Simulation summary

- IrAsTe [Pca21], (010) surface, 6.2 Å film: HSE06 IP 5.56 eV